Calculated properties

[ωB97M-V/SMD//B3LYP-D4 with no outer waters] the aqueous equilibrium [Sn(H2O)5]²⁺ + C2H4NO2⁻ ⇌ [Sn(C2H4NO2)(H2O)2]⁺ + 3 H2O, ligand, in any protonation state: glycinate (remark: this method missed its lab check; the method's mean absolute error on like measurements is 8.1 log units): log₁₀ K_bind (25 °C) = 17.5, standard Gibbs free energy of reaction at 25 °C = -99.8 kJ mol⁻¹
[DLPNO-CCSD(T)/CBS//B3LYP-D4 plus ωB97M-V/SMD solvation with no outer waters] reaction [Au(H₂O)₂]⁺ + C₂H₃O₂⁻ ⇌ [Au(C₂H₃O₂)(H₂O)] + H₂O in water, ligand, in any protonation state: acetate (remark: the same calculation in ωB97M-V/SMD missed its lab check; the method's mean absolute error on like measurements is 9.5 log units): log₁₀ K_bind (25 °C) = 11.3